{"compound": "polar o-phase (Pca21) ZrO2 (101) film with 8 layers of metal ions and vacuum on both sides", "system": "polar axis along c, 1 O replaced by NH on each surface per 37 Å² cell", "method": "HSE06 on r2SCAN+rVV10 geometries", "remark": "not checked against measurements; includes the effect of the field from its faces' net charge; it may have no barrier to the lower form; only metastable", "excess energy per surface area (mean of both faces, relative to the crystal and free NH3 and H2O at 0 K) [J/m²]": 2.193, "energy relative to the bulk monoclinic (P21/c) phase and free NH3 and H2O at 0 K [meV per cation]": 697.1, "energy change from the bare film (per O replaced by NH, taking up NH3 and giving off H2O, negative if favorable) [eV]": 0.961}
{"compound": "polar o-phase (Pca21) HfO2 (111) film with 3 layers of metal ions and vacuum on both sides", "system": "polar axis [001], no adsorbates", "method": "HSE06 on r2SCAN+rVV10 geometries", "remark": "not checked against measurements; includes the effect of the field from its faces' net charge", "excess energy per surface area (mean of both faces, relative to the crystal) [J/m²]": 1.285, "energy relative to the bulk monoclinic (P21/c) phase [meV per cation]": 672.8}
{"compound": "free-standing wurtzite (P6_3mc) AlN(0001) slab with 5 cation layers", "system": "bare, faces named by its polarization as cut", "method": "PBEsol on r2SCAN+rVV10 geometries", "remark": "not checked against measurements; the film left that phase as it relaxed, and what it became depends on the search", "excess energy per surface area (mean of both faces, relative to the crystal) [J/m²]": 2.662, "energy relative to the bulk wurtzite (P63mc) phase [meV per cation]": 553.8, "vacuum level at the polarization's positive face minus that at its negative face [eV]": -0.04}
{"compound": "polar o-phase (Pca21) Hf0.5Zr0.5O2 (111) film with 8 layers of metal ions and vacuum on both sides", "system": "polar axis along c, alternating Hf and Zr planes, clean surfaces", "method": "PBEsol on r2SCAN+rVV10 geometries", "remark": "not checked against measurements; includes the effect of the field from its faces' net charge", "excess energy per surface area (mean of both faces, relative to the crystal) [J/m²]": 1.439, "energy relative to the bulk monoclinic (P21/c) phase [meV per cation]": 310.0}
{"compound": "a free-standing (0001) film of 3 cation layers cut from wurtzite (P63mc) GaN", "system": "bare, faces named by its polarization as cut", "method": "PBEsol in Quantum ESPRESSO on r2SCAN+rVV10 geometries", "remark": "not checked against measurements; the film left that phase as it relaxed, and what it became depends on the search", "excess energy per surface area (mean of both faces, relative to the crystal) [J/m²]": 1.800}